First-principles data

ordered MoS<sub>0.5</sub>Se<sub>1.5</sub> in P3m1, trigonal, Sc<sub>Mo</sub> defect (next to 6 Se), 1 in 8; PET-OMat-S+D3(BJ) (machine-learned potential); substitution energy E<sub>sub</sub>: -0.25 eV
Li2TaNbO6 in R3; PET-MAD-S 1.6+D3(BJ) (machine-learned potential); mixing enthalpy with respect to R3c LiNbO<sub>3</sub> and R3c LiTaO<sub>3</sub>: 1.925 meV atom⁻¹